When tetrakis(dimethylamido)hafnium adsorbed on a full inhibitor layer of ethanol (bound by EtOH + OH* → C2H5O* + H2O; 5.9 per nm²), less one molecule per cell, on a-HfO$_2$ (6.7 OH/nm²) (cell footprint 1.19 nm²) is calculated with transition-state theory on HSE06-D3(BJ)//r²SCAN+rVV10 (remark: not checked against measurements; one patch of a glass that a learned potential made; with estimated vibrations), the Arrhenius activation energy of molecular desorption at 250 °C is 0.83 eV, the log10[k$_{des}$,mol (s⁻¹)] at 150 °C is 9.2, the log10[k$_{des}$,mol (s⁻¹)] at 250 °C is 11.1 and the log10[k$_{des}$,mol (s⁻¹)] at 350 °C is 12.4.

When the gas-phase reaction cyclo[CH(CH(CH3)2)CH2CH2CH(CH3)CH2CH2] → cyclo[CH(CH3)CH2CH2CH(CHCH3)CH2CH2] + CH3 is calculated with a collision-limit estimate on CCSD(T)//PBE0-D3(BJ) with Lindemann falloff (remark: not checked against measurements), the log10(k$_{max}$ / s⁻¹) at 300 °C in 100 Pa N$_2$, with k$_{max}$ an upper bound on the rate constant is -12.5.

When tricarbonyl(trimethylenemethane)ruthenium adsorbed on a full inhibitor layer of HCOOH (bound by HCOOH + OH* → CHO2* + H2O; 4.1 per nm²) on a-SiO$_2$ (4.1 OH/nm²) (cell footprint 1.45 nm²) is calculated with r²SCAN+rVV10 (remark: not checked against measurements; one patch of a glass that a learned potential made; the slab has a lower form), the molecular E$_{ads}$, negative for exothermic adsorption is -0.54 eV.

We ran PBEsol ΔSCF on r²SCAN+rVV10 geometries on a Mo atom (in C5MoO5; bonded to 5 C, and to 2 Ni and 2 Al of the surface) of reacted Mo(CO)6 (split into C5MoO5 (on Al and Ni) and CO (on Ni)) on clean NiAl(110) slab (coverage = 1.08/nm2) (remark: its lab check passed, but had no case like this; its calibration, in a metal, may not carry over; other products may be lower; less sure for a transition metal in a compound) and found that its Fermi-referenced Mo 3d5/2 XPS binding energy calibrated to a single measured peak is 228.20 eV.

We ran ωB97M-V//r²SCAN+rVV10 on an inhibitor layer of chlorotrimethylsilane (bound by SiMe3Cl + H* → SiC3H9* + HCl) on amorphous Si3N4 with 4.3 NH2 and 4.3 NH per nm² (1.16 nm² cell) (remark: r2SCAN+rVV10 missed its lab check on layers' densities and losses; one patch of a glass that a learned potential made; the full layer is unfavourable at 200 °C and 100 Pa; the slab has a lower form; this layer may not form) and found that its reaction energy per additional molecule on increasing the coverage from 1.7 to 2.6 nm⁻² is 0.41 eV and its reaction energy per additional molecule on increasing the coverage from 2.6 to 3.4 nm⁻² is 0.86 eV.

When an isolated neutral Sn–Te atom pair (head-on impact, CM-frame energies, lowest electronic state obtained) is calculated with scalar-relativistic LDA (remark: not checked against measurements), the r$_{min}$(E = 1 eV) is 1.924 Å, the r$_{min}$(E = 3 eV) is 1.866 Å, the r$_{min}$(E = 10 eV) is 1.725 Å, the r$_{min}$(E = 30 eV) is 1.518 Å, the r$_{min}$(E = 100 eV) is 1.242 Å and the r$_{min}$(E = 300 eV) is 0.997 Å.

We ran r²SCAN + Boltzmann transport with a constant mean free path on LiCu2Ge [Fm-3m] (r2SCAN structure) (remark: not checked against measurements) and found that its three-axis average of the transverse orbital MR at a field-mean free path product of 100 T nm is 0.70 %, its three-axis average of the transverse orbital MR at a field-mean free path product of 1000 T nm is 20 %, its orbital contribution to the longitudinal magnetoresistance at Bλ = 100 T nm, averaged over x, y and z is 0.51 % and its orbital contribution to the longitudinal magnetoresistance at Bλ = 1000 T nm, averaged over x, y and z is 15 %.

We ran r²SCAN-D4//ωB97X-D3(BJ) on the reaction SeO(OH)(g) → Se(OH)(g) + O(g) (remark: not checked against measurements) and found that its BDE(0 K) is 4.34 eV.

When dissociative ionization of gaseous IF$_5$ into IF$_4$ + F⁺ + 2 e⁻ by electron impact is calculated with PBE0-D3(BJ)//ωB97X-D3(BJ) (remark: not checked against measurements), the thermochemical threshold at 0 K is 21.03 eV.

When the reaction Si-O + H2O → Si-OH + H-O of one molecule with one Si-O bond in Si$_{40}$O$_{70}$ model of amorphous SiOₓ with x = 1.75 (at a typical Si–O–Si linkage of 139°, breaking bond 1.63 Å, target Si bonded to 4 O, leaving O to 2 Si) is calculated with rev-vdW-DF2 on r²SCAN+rVV10 geometries (remark: barely checked against measurements; the glass is a bond-switching model; probably about 0.2 eV too low, to judge by coupled cluster on molecules; the highest of 2 saddles; a higher saddle may lie on the way), the energy of the activated complex relative to the free gas and the bare glass is 1.51 eV and the E$_a$ (from the molecule's lowest state next to the bond) is 2.05 eV.

We ran r2SCAN on the Co_Si substitutional defect at the (110) twin boundary in MnP-type NiSi (solute swapped for a Si atom 3.3 Å from the plane of the boundary, one per 0.68 nm² of boundary area) (remark: not checked against measurements) and found that its impurity segregation energy with respect to a substitutional lattice site in bulk NiSi (negative if bound) is -0.11 eV.

When a Zn atom (bonded to 4 O at 2.01 to 2.08 Å) in amorphous mixed oxide of indium, gallium and zinc in the atomic proportions 5:1:6 (sample 2, generated by quenching, no defect introduced) is calculated with r2SCAN (remark: such values missed their lab check; a learned potential made the glass), the ⁶⁷Zn NMR quadrupolar coupling parameter C_Q is 21.6 MHz and the electric field gradient asymmetry parameter is 0.26.